zinc titanium nitride in Cm; r2SCANh; calculated least direct gap 2.36 eV; density 5.55 g/cm³
ZrMo6O20 in P-1; rev-vdW-DF2; calculated least direct gap 1.82 eV
Ba3Al6Si2O16 in P1; HSE06; calculated least direct gap 5.90 eV; calculated band gap with spin-orbit coupling 5.90 eV
NaPO2F2 in C2/c; HSE06; calculated least direct gap 7.46 eV